Simulation summary

- ZnMnGa₄S₈ (C2), at 600 K: r2SCAN frequency below which heat is carried in 100 nm grains (50%) 55 cm-1, frequency below which heat is carried in 100 nm grains (90%) 92 cm-1
- YMnO3 (P63cm), at 300 K: r²SCAN+U frequency below which heat is carried in 100 nm grains (50%) 86 cm-1, frequency below which heat is carried in 100 nm grains (90%) 205 cm-1
- BaCuCrSe₃ (P2₁/m), at 300 K: r2SCAN frequency below which heat is carried in 100 nm grains (50%) 44 cm-1, frequency below which heat is carried in 100 nm grains (90%) 122 cm-1
- Zn₂InSbO₆ (R3), at 300 K: r2SCAN frequency below which heat is carried in 100 nm grains (50%) 78 cm-1, frequency below which heat is carried in 100 nm grains (90%) 214 cm-1
- Sr₂Mn₂SnO₈ (C2/m), at 600 K: r²SCAN+U frequency below which heat is carried in 100 nm grains (50%) 82 cm-1, frequency below which heat is carried in 100 nm grains (90%) 268 cm-1
- Cu₂In₂SeS₃ (C2), at 300 K: r2SCAN frequency below which heat is carried in 100 nm grains (50%) 43 cm-1, frequency below which heat is carried in 100 nm grains (90%) 84 cm-1
- Ra2ScO3F (I4mm), at 600 K: r2SCAN frequency below which heat is carried in 100 nm grains (50%) 54 cm-1, frequency below which heat is carried in 100 nm grains (90%) 334 cm-1
- Ag2HgSnTe3S (Cm), at 300 K: r²SCAN+rVV10 frequency below which heat is carried in 100 nm grains (50%) 19 cm-1, frequency below which heat is carried in 100 nm grains (90%) 70 cm-1
- Ba6Te5Se (C2/m), at 300 K: r²SCAN+rVV10 frequency below which heat is carried in 100 nm grains (50%) 50 cm-1, frequency below which heat is carried in 100 nm grains (90%) 85 cm-1
- InPS₄ (I4̄), at 300 K: r2SCAN frequency below which heat is carried in 100 nm grains (50%) 46 cm-1, frequency below which heat is carried in 100 nm grains (90%) 71 cm-1
- CaMg2MnS4 (I4/mmm), at 300 K: r2SCAN frequency below which heat is carried in 100 nm grains (50%) 138 cm-1, frequency below which heat is carried in 100 nm grains (90%) 264 cm-1
- Ba₂MnTaO₆ (I4/mmm), at 300 K: r²SCAN+U frequency below which heat is carried in 100 nm grains (50%) 105 cm-1, frequency below which heat is carried in 100 nm grains (90%) 317 cm-1
- HfTi₂Pt₄Sb₄ (I4̄2m), at 600 K: r2SCAN frequency below which heat is carried in 100 nm grains (50%) 51 cm-1, frequency below which heat is carried in 100 nm grains (90%) 105 cm-1
- Mg14NiMnO16 (P4/mmm), at 600 K: r²SCAN+U frequency below which heat is carried in 100 nm grains (50%) 142 cm-1, frequency below which heat is carried in 100 nm grains (90%) 375 cm-1
- barium vanadate chloride (P6₃/m), at 300 K: r2SCAN frequency below which heat is carried in 100 nm grains (50%) 41 cm-1, frequency below which heat is carried in 100 nm grains (90%) 130 cm-1
- C-type neodymium sesquioxide, at 300 K: r2SCAN frequency below which heat is carried in 100 nm grains (50%) 64 cm-1, frequency below which heat is carried in 100 nm grains (90%) 139 cm-1